{"compound": "FeSi4", "space_group": "Fmmm", "method": "AM05", "density of states within about 0.4 eV of the Fermi level [states/eV per atom]": 0.363}
{"compound": "Al6Ga3ZrHf2", "space_group": "Fmmm", "method": "HSE06 hybrid DFT", "volume [Å³ per atom]": 17.3}
{"compound": "HgCd2SeTe2", "space_group": "Cm", "method": "LAK", "electron effective mass [electron masses]": 0.06}
{"compound": "AsSAt", "space_group": "P21/m", "method": "DFT-LDA", "bulk modulus [GPa]": 23}
{"compound": "Zn6S3Se2Te", "space_group": "P3m1", "system": "(0001) biaxial strain, ε = +0.75%", "method": "SevenNet-l3i5+D3(BJ) (machine-learned potential)", "remark": "without LO-TO splitting", "highest zone-center phonon [cm⁻¹]": 313}
{"compound": "Pt2PdK2Te4", "space_group": "Fmmm", "method": "r2SCAN meta-GGA", "formation energy [eV per atom]": -0.69}
{"compound": "Ge4P5N3", "space_group": "R3", "method": "SCAN+rVV10", "density of states within about 0.4 eV of the Fermi level [states/eV per atom]": 0.177}
{"compound": "SrNaSb", "space_group": "F-43m", "method": "r2SCAN meta-GGA", "electron effective mass [electron masses]": 0.67}
{"compound": "SrAsPN4", "space_group": "Cc", "method": "PET-MAD-S 1.6 (machine-learned potential)", "formation energy [eV per atom]": -0.59}
{"compound": "GaZn2Ti3", "space_group": "P4/mmm", "method": "DFT (PBEsol)", "formation energy [eV per atom]": -0.33}
{"compound": "Ni2Co2Ru", "space_group": "R-3m", "method": "DFT (PBEsol)", "density of states within about 0.2 eV of the Fermi level [states/eV per atom]": 1.218, "spin polarisation near the Fermi level [%]": -35.96, "shear modulus (Hill average) [GPa]": 121.6, "Young's modulus (Hill average) [GPa]": 314.2, "elastic constant C11 [GPa]": 450.1, "elastic constant C12 [GPa]": 181.9}
{"compound": "wurtzite CdS", "space_group": "P63mc", "system": "uniaxial strain ε = +1% along [11-20]", "method": "Stillinger-Weber (force field)", "energy relative to the unstrained cell [meV/atom]": 0.802, "uniaxial stress, positive in tension [GPa]": 1.030}